| Crystal | Symmetry | Case | Theory | Remark | Result |
|---|---|---|---|---|---|
| β-gallium oxide | C2/m, No. 12 | Be atom occupying a Ga lattice site paired with a S atom occupying an O lattice site, lowest-energy structure taken separately for each charge | r²SCAN | not checked against measurements | minimum principal component of the elastic dipole tensor, charge state +3, Fermi level at the valence band maximum (positive for expansion) 1.0 eV; middle of the three eigenvalues of the elastic dipole P, charge state q = +3, Fermi level pinned at the VBM, P > 0 for expansion 8.9 eV; highest principal component of the elastic dipole tensor, P_max (charge state +3, Fermi level at the valence band maximum, positive for expansion of the host) 27.5 eV |
| HfSiO4 (hafnium silicate) | I41/amd, No. 141 | N interstitial defect, at the lowest point of the migration energy curve | r²SCAN | not checked against measurements | minimum principal component of the elastic dipole tensor, charge state +3, Fermi level at the valence band maximum (positive for expansion) 1.8 eV; middle of the three eigenvalues of the elastic dipole P, charge state q = +3, Fermi level pinned at the VBM, P > 0 for expansion 14.3 eV; highest principal component of the elastic dipole tensor, P_max (charge state +3, Fermi level at the valence band maximum, positive for expansion of the host) 20.4 eV |
| monoclinic HfO2 | P21/c | In on Hf's site next to Nb on Hf's site, in its lowest form at each charge | HSE06 | the supercell may bias an open shell's anisotropy; not checked against measurements | minimum principal component of the elastic dipole tensor, charge state -1, Fermi level at the valence band maximum (positive for expansion) 0.1 eV; middle of the three eigenvalues of the elastic dipole P, charge state q = -1, Fermi level pinned at the VBM, P > 0 for expansion 1.7 eV; highest principal component of the elastic dipole tensor, P_max (charge state -1, Fermi level at the valence band maximum, positive for expansion of the host) 5.0 eV |
| CuAu-I ordered In0.5Ga0.5As | P-4m2, No. 115 | Te atom occupying an As lattice site paired with a missing Ga atom, chemically ordered alloy, most stable configuration at every charge state | DD-r2SCAN | not checked against measurements | minimum principal component of the elastic dipole tensor, charge state -1, Fermi level at the valence band maximum (positive for expansion) -3.5 eV; middle of the three eigenvalues of the elastic dipole P, charge state q = -1, Fermi level pinned at the VBM, P > 0 for expansion 0.3 eV; highest principal component of the elastic dipole tensor, P_max (charge state -1, Fermi level at the valence band maximum, positive for expansion of the host) 0.9 eV |